Simulation summary

Formula & Space group & Case & Theory & Remark & Result & experiment \\
\hline
ZrSn3Te5Se3 & P1 & - & rVV10 & - & volume 31.4 Å³/atom & - \\
LaFBr$_{2}$ & No. 194 & uniaxial strain ∥ [11$\bar{2}$0]: +1.5% & PET-MAD-S 1.6+D3(BJ) (machine-learned potential) & - & energy relative to the unstrained cell 1.378 meV/atom; uniaxial stress, positive in tension 1.105 GPa & - \\
Ti$_{6}$Ru$_{2}$ZnCd$_{3}$ & No. 107 & - & r2SCAN & - & formation energy -0.26 eV/atom & - \\
Bi2S3 & P21/m & - & CAM-B3LYP & - & calculated band gap 4.25 eV & Bi2S3 (phase not stated): band gap 1.3 eV (direct, approximate) \\
SrPtF & No. 166 & - & r2SCAN & without LO-TO splitting & highest zone-center phonon 287 cm-1 & - \\
SiPb & No. 72 & constrained to the SiSn lattice & HSE06 & - & calculated band gap 0.00 eV & - \\
Na$_{3}$VS$_{2}$Se$_{2}$ & No. 35 & - & HSE06 & - & calculated band gap 2.73 eV & - \\
CsKSe & P4/nmm & - & HSE06 & - & volume 40.5 Å³/atom & - \\
ZrSnS$_{2}$Se$_{2}$ & No. 44 & - & PBEsol & - & shear modulus (Hill average) 18.89 GPa; Young's modulus (Hill average) 47.81 GPa; Poisson's ratio (Hill average) 0.266; longitudinal speed of sound in a polycrystal 3.491 km/s; transverse speed of sound in a polycrystal 1.973 km/s; elastic Debye temperature 224.5 K & - \\
InAl$_{2}$N$_{3}$ & No. 119 & - & PET-OMat-S (machine-learned potential) & - & volume 12.3 Å³/atom & - \\
Sc2In2AlN5 & R3m & at 2 GPa & TASK & - & calculated band gap 2.67 eV & - \\
PbZn3SSe3 & Pmm2 & - & AM05 & doubtful: it includes the strain energy of another functional's geometry & formation energy -0.51 eV/atom & - \\
LaAuMn$_{2}$ & No. 160 & - & PBEsol & not the ground state & density of states within about 0.2 eV of the Fermi level 1.440 states/eV per atom; mean Fermi velocity 1.667 10⁵ m/s; spin polarisation near the Fermi level -61.19 %; shear modulus (Hill average) 16.19 GPa; Young's modulus (Hill average) 39.86 GPa; elastic constant C11 74.55 GPa & - \\
Nb$_{2}$H & No. 21 & - & SCAN & - & formation energy -0.19 eV/atom & - \\
ZrS2 & P63mc & on the lattice of SnS2 & HSE06+D3(BJ) & - & calculated smallest direct gap 2.506 eV & - \\
BaAgGa & P4/nmm & - & r²SCAN+SOC & - & volume 28.8 Å³/atom & - \\